{"formula": "CaRhZn(010) surface", "sg": "Pnma, No. 62", "case": "thickness t = 4.4 Å", "xc": "r²SCAN", "specific surface energy [J m⁻²]": 0.9}
{"formula": "Hf2Ti3Si4", "sg": "P21/c", "case": "Zr substituting for Hf, 1 in 8", "xc": "HSE12s", "near-Fermi-level density of states (DOS, window half-width ≈ 0.4 eV) [states/eV per atom]": 0.460}
{"formula": "Y2PdGe", "sg": "P21/m", "case": "(001) surface, 14.5 Å film", "xc": "r²SCAN", "⟨dNN⟩ [Å]": 2.841, "geometric slab thickness excluding atomic radii [Å]": 13.07, "closest atom–atom distance [Å]": 2.746}
{"formula": "MoPt5Cu4", "sg": "P4/mmm", "case": "(110) surface, 7.8 Å film", "xc": "HSEsol", "near-Fermi-level density of states (DOS, window half-width ≈ 0.2 eV) [states/eV per atom]": 0.401}
{"formula": "Y3NbO7", "sg": "C222_1, No. 20", "case": "neutral Nb vacancy defect (Vac_Nb), calculated in a cell of 44 atoms", "xc": "GGA-PBEsol", "net spin magnetization integrated over the cell [μ_B]": 5, "largest local spin magnetic moment μ_spin [μ_B]": 0.821}
{"formula": "Ga2NAs", "sg": "Pm, No. 6", "case": "neutral Ga vacancy defect (Vac_Ga) (site 3 of 6), calculated in a cell of 24 atoms", "xc": "HISS", "near-Fermi-level density of states (DOS, window half-width ≈ 0.4 eV) [states/eV per atom]": 0.136}
{"formula": "Ta3Mo13", "sg": "Pm-3m, No. 221", "xc": "r2SCAN+D3(BJ)-ATM", "remark": "doubtful", "near-Fermi-level density of states (DOS, window half-width ≈ 0.4 eV) [states/eV per atom]": 0.436}
{"formula": "AgCu9(010) surface", "sg": "C2/m, No. 12", "case": "thickness t = 5.4 Å", "xc": "HSE06", "calculated band gap [eV]": 0.0}
{"formula": "YNiCu", "sg": "Pmma", "case": "(100) surface, 10.0 Å film", "xc": "HSE06", "calculated band gap [eV]": 0.0}
{"formula": "AgPd7", "sg": "C2/m", "xc": "r2SCAN+D3(BJ)-ATM", "remark": "doubtful: it includes the strain energy of another functional's geometry", "ΔE_mix vs. P63/mmc Ag and P63/mmc Pd [meV/atom]": -20.50}
{"formula": "Zr8C5N3", "sg": "R-3m", "case": "B substituting for C (site 2 of 3), 1 in 10", "xc": "SOGGA", "near-Fermi-level density of states (DOS, window half-width ≈ 0.4 eV) [states/eV per atom]": 0.241}
{"formula": "Ni5Si", "sg": "P-62m, No. 189", "xc": "SevenNet-0 (machine-learned potential)", "bulk modulus B0 [GPa]": 194}
{"formula": "AgCuAu2Sn2(001) surface", "sg": "Immm, No. 71", "case": "thickness t = 6.8 Å", "xc": "GGA-PBEsol", "remark": "doubtful", "E_vac − EF [eV]": 4.4}
{"formula": "InGaAl2N4", "sg": "P-42c, No. 112", "case": "Ge substitutional on In (Ge_In), 1 out of 4", "xc": "r2SCAN+rVV10", "calculated widest gap in the density of states around EF [eV]": 2.465, "calculated occupied-unoccupied gap [eV]": 0.000}
{"formula": "Ru3Co5Si8", "sg": "R3, No. 146", "case": "Pt substitutional on Co (Pt_Co) (next to 7 Si), 1 out of 10", "xc": "GGA-PBEsol", "energy of substitution [eV]": 0.3}
{"formula": "BeZn3SeS3", "sg": "R3m, No. 160", "xc": "r²SCAN", "harmonic mean of the directional hole effective masses [m0]": 0.471, "arithmetic mean of the Voigt and Reuss shear moduli [GPa]": 39.81, "E_VRH [GPa]": 102.2, "alloy formation enthalpy from the P-43m parent compounds BeZn3Se4 and BeZn3S4 [meV/atom]": 8.547, "Hill-averaged Poisson ratio": 0.284, "isotropic aggregate VP [km/s]": 5.623}